{"compound": "Al4GaInP2As4", "space_group": "Cm", "method": "DFT (r2SCAN)", "remark": "doubtful", "electron effective mass [m_e]": 0.33}
{"compound": "Pd5Fe", "space_group": "P-62m", "method": "SevenNet-l3i5 (machine-learned potential)", "shear modulus (Hill average) [GPa]": 45.96, "Young's modulus (Hill average) [GPa]": 126.4, "elastic constant C11 [GPa]": 249.2, "elastic constant C12 [GPa]": 149.5, "elastic constant C13 [GPa]": 108.3, "elastic constant C33 [GPa]": 286.1}
{"compound": "CoPdSi2", "space_group": "P21", "method": "MACE-MPA-0 (machine-learned potential)", "formation energy [eV/atom]": -0.4}
{"compound": "CuBa4LiC2O10", "space_group": "I-42m", "system": "+1.5% axial strain in the [100] direction", "method": "hybrid DFT (HSE06)", "volume [Å³/atom]": 14}
{"compound": "ScK2SbS4", "space_group": "P2/m", "method": "r²SCAN+rVV10", "electron effective mass [m_e]": 0.87}
{"compound": "SrIn2SnO6", "space_group": "R3", "method": "DFT (PBEsol)", "static dielectric constant": 13}
{"compound": "GaAuNi2", "space_group": "P4/mmm", "system": "-2.4% (001) biaxial strain", "method": "PET-OMat-S (machine-learned potential)", "lowest optical phonon at the zone centre (negative if imaginary) [cm⁻¹]": 88.43}
{"compound": "CuGdOSe", "space_group": "P4/nmm", "system": "+2.25% axial strain in the [100] direction", "method": "hybrid DFT (HSE06)", "calculated band gap [eV]": 2.2}